First-principles data

## gaseous Rh(thd)(CO), name: carbonyl(2,2,6,6-tetramethyl-3,5-heptanedionato)rhodium
binary-encounter-Bethe (BEB) theory on Hartree-Fock orbitals with an ωB97M-V threshold results
remark: not checked against measurements
total ionization cross section at an incident electron energy of 8 eV: 0.0663 Å²